DFT results

According to r2SCAN+rVV10, Cr1 In1 Se3 [Pnma] has a volume of 25.9 Å³/atom.
According to r2SCAN+rVV10, C13H16N2O5 [P-1] has a mean Bader basin volume (C) of 8.7 Å³, a mean Bader basin volume (H) of 6.0 Å³, a mean Bader basin volume (O) of 16.0 Å³ and a mean Bader basin volume (N) of 9.6 Å³.
According to r2SCAN, Y3Co2Pt [P4/mmm] has a resistivity times mean free path along worst axis of 20.8 ×10⁻¹⁶ Ω m² and a spin polarisation of current of 58 %.
At the r2SCAN+rVV10 level, Bi1 Cl5 Cu1 K1 [C2/c] shows a field gradient Vzz (K) of 2.11 ×10²¹ V/m², a field gradient's asymmetry (K) of 0.29, a quadrupole coupling size (K) of 3.07 MHz, a highest NQR line (K) of 1.56 MHz, a field gradient Vzz (Bi) of 18.2 ×10²¹ V/m² and a field gradient's asymmetry (Bi) of 0.22.